First-principles data

Compound & Space group & Theory & Result \\
\hline
U3ZnRb2S8 & R3m, rhombohedral & r2SCAN+rVV10 & per-atom electron population of the occupied Rb(4p) states 6.0; VBM-referenced center of mass of the occupied Rb 4p partial DOS -11.31 eV; per-atom electron population of the occupied Zn(3d) states 10; VBM-referenced center of mass of the occupied Zn 3d partial DOS -7.43 eV; per-atom electron population of the occupied U(6d) states 2.3; per-atom electron population of the occupied U(5f) states 2.9 \\
Li4TlSbO6 & C2 & DFT-r2SCAN & cell volume per atom 10.5 Å^3/atom \\